r2SCAN run on CaNi2GeAs (space group #107) finished: r2SCAN electron-phonon resistivity at 300 K in the lowest-resistivity direction = 22.79 uOhm cm, resistivity anisotropy ρ_max/ρ_min (r2SCAN) = 1.52, phonon contribution to the resistivity at 77 K (Ziman formula, r2SCAN meta-GGA) = 5.40 uOhm cm, temperature coefficient of resistivity (TCR) due to electron-phonon scattering at 300 K, calculated with r2SCAN = 0.354 % per K, Drude momentum relaxation time at T = 300 K calculated with r²SCAN = 7.8 fs, plasma energy ħω_p (r2SCAN) = 4.59 eV